Simulation summary

r²SCAN+D3(BJ) run on trigonal WMoSe₃Te in P3m1, -1.2% (0001) biaxial strain finished: calculated smallest direct gap = 1.019 eV